Simulation summary

a-ZrO2-coated a-Al2O3, O atom (bonded to 1 H at 0.98 Å and 2 Al at 1.77 to 1.92 Å; bonded to the added H; 2.6 Å into the amorphous Al2O3 from the interface) at interstitial H (charge +1; 1.6 Å into the amorphous Al2O3 from the interface) in a stack by r2SCAN ΔSCF on HSE06 geometries (remark: atoms' shifts narrowly missed their lab check; one small model of the interface; includes this model's interface dipole) => O 1s core-level shift with respect to the mean binding energy in the interior of a-ZrO2 without the defect 2.81 eV
alpha-alumina (space group R-3c), Ir(Al) center, charge 0, atom: O with 3 Al at 1.84 to 2.02 Å and 1 Ir at 2.04 Å, 2.0 Å from the defect by r2SCAN ΔSCF (remark: such values missed their lab check) => O 1s BE shift vs. pristine crystal 0.18 eV, initial-state O 1s binding-energy shift with respect to the pristine crystal 0.61 eV, ΔEB(O 1s) due to final-state effects (vs. the pristine host) -0.43 eV
β-Ga2O3 (space group C2/m), interstitial Ga, charge +3, on the Ga site with 6 O at 1.94 to 2.08 Å, atom: O with 4 Ga at 1.87 to 2.18 Å, 1.9 Å from the defect by PBEsol ΔSCF on r2SCAN geometries (remark: such values missed their lab check) => O 1s core-level shift relative to the same site in the perfect crystal 1.28 eV, O 1s XPS chemical shift vs. the mean of all oxygen sites in the defect-free crystal 1.39 eV
baddeleyite (zirconia), Ge(Zr)–O(i) complex, charge 0, on the O site with 4 Zr at 2.15 to 2.27 Å, atom: O with 1 O at 1.44 Å, 1 Ge at 1.91 Å and 2 Zr at 2.26 to 2.66 Å, part of the defect by r2SCAN ΔSCF (remark: such values missed their lab check) => O 1s XPS chemical shift vs. the mean of all oxygen sites in the defect-free crystal 2.84 eV, initial-state term of ΔEB(O 1s) (reference: mean over O sites in the perfect lattice) 2.80 eV, final-state relaxation contribution to the O 1s BE shift from the perfect-lattice O site average 0.04 eV
amorphous In-Ga-Zn-O (In:Ga:Zn = 1:3:6), O atom (neighbours Zn at 1.86 Å (which has 4 O), Zn at 1.90 Å (4 O), Zn at 1.92 Å (4 O)), defect-free quenched configuration #1 by r2SCAN ΔSCF (remark: not checked against measurements; a learned potential made the glass) => O 1s XPS binding energy shift vs. the mean over O atoms in the defect-free film -0.70 eV
a-Si3N4 surface at coverages of 4.3 nm⁻² for NH2 and 4.3 nm⁻² for NH, O atom (in C9H10O2Ru; bonded to C, and to Si of the surface) of reacted RuCpEt(CO)2 (inserted into a surface Si-N bond), adsorbate coverage of 0.86 per nm² by PBEsol ΔSCF on r2SCAN+rVV10 geometries (remark: not checked against measurements; one small patch, and a learned potential made the glass; the surface is metastable, as it has a lower form; other products may be lower) => core-level O 1s binding-energy shift (relative to O bonded to C in gaseous RuCpEt(CO)2) -2.76 eV
InGaZnO4 (space group P2/m), Ga and Zn ordered in rows, atom: O with 2 Ga at 1.89 to 1.90 Å and 2 Zn at 1.99 to 2.34 Å by r2SCAN ΔSCF (remark: such values missed their lab check) => O 1s XPS chemical shift vs. the mean of all oxygen sites in the defect-free crystal 0.27 eV
amorphous SiO2 on amorphous InGaZnO4 (model 2), mean line of the regular O atoms inside the amorphous SiO2 in a stack by r2SCAN ΔSCF on HSE06 geometries (remark: one small model of the interface; includes this model's interface dipole) => O 1s core-level shift with respect to the mean binding energy in the a-InGaZnO4 interior 1.83 eV